1. an In vacancy near the interface of pseudomorphic In0.5Ga0.5As on InP(001), 2.2 Å into the In0.5Ga0.5As from interface 1, at a site bonded to 4 As: TASK (remark: one site in one model; a nearby site is lower; a lower state of another sort isn't counted; the defect moves or rebonds away from this site; the same calculation in HSE06 missed its lab check) transition level above valence band of In0.5Ga0.5As (+1/-3) 0.42 eV
2. a Ga vacancy near the interface of Al2O3 on As-terminated In0.5Ga0.5As(001), 2.4 Å into the In0.5Ga0.5As from interface 2, the lower As-terminated (001) face of In0.5Ga0.5As against Al2O3, at a site bonded to 4 As: DFT (r2SCAN) (remark: one site in one model; one charge is only metastable; the defect moves or rebonds away from this site; the same calculation in HSE06 missed its lab check) transition level above valence band of In0.5Ga0.5As (+1/0) 0.84 eV